Simulation summary

Formula; Theory; Remark; Electron barrier [eV]; Hole barrier [eV]
ErGa3 on AlGaN2(000-1); r2SCAN with HSE06 band edges; "this method failed its lab check; 4f levels left out"; 2.30; 1.89
single-layer MoS2/NbSe2; r2SCAN+rVV10 with HSE06 band edges; this method failed a lab check: a barrier's change between two contacts, against spectra; 1.40; 0.678